Computed values

r²SCAN+U gives PbCoHBP$_2$O$_9$ (P-1) a nearest neighbours (H–O) of 0.96 Å, a nearest neighbours (B–O) of 1.46 Å, a nearest neighbours (P–O) of 1.52 Å, a nearest neighbours (Co–O) of 2.04 Å and a nearest neighbours (Pb–O) of 2.47 Å.